Calculated properties

When the (001) surface of WAl (space group P4/nmm) is calculated with RPBE (remark: on (001), nearest to W), the dissociative adsorption barrier of gas-phase H2 (RPBE) is 1.17 eV and the ETS for H2 dissociation in RPBE is 1.17 eV.
When the (001) face of WSn3O6 (space group C2/c, #15) is calculated with r²SCAN+rVV10, the semilocal EA is 3.97 eV and the semilocal IP is 6.06 eV.
When a Se interstitial defect (Se_i) in ordered Mg0.5Hg0.5SiP2 (space group I-4, #82) is calculated with the study of a defect (r²SCAN, against HSE06's band edges), the mid-gap defect formation energy in the most favourable chemical-potential limit is 3.38 eV and the interstitial formation energy at mid-gap (elemental reference) is 2.11 eV.
We ran optB86b-vdW on InSbSe (space group R-3m, #166) and found that its sliding energy barrier is 1.38 meV/Å² and its sliding energy barrier (higher value if there are two interlayer gaps) is 1.38 meV/Å².